Simulation summary

HSE06 hybrid DFT predicts that silicon incorporated on the gallium sublattice paired with a gallium-site vacancy in zincblende gallium arsenide (F-43m) (charge 0, spin 1, about C1 symmetry, nucleus: As with 3 Ga at 2.45 to 2.46 Å, with the most spin) (remark: the ground state is unsure) has a C_Q(⁷⁵As) of 109 MHz, a quadrupolar asymmetry parameter η_Q of 0.11, a N↑ − N↓ in the atom's Voronoi cell of 0.562 electrons, an atomic s spin population ρ_s (PAW sphere) of 0.018 electrons and a site-projected net spin of p character (PAW sphere) of 0.277 electrons.